Computed values

At the DFT-HSE06 level, Bi6WO12 in R-3 (+1.5% shear strain between [1-100] and [11-20]) shows a theoretical smallest direct gap of 3.659 eV. According to revPBE0, trigonal ordered Hg0.25Zn0.75S0.25Te0.75 in P3m1, trigonal has a theoretical smallest direct gap of 1.242 eV.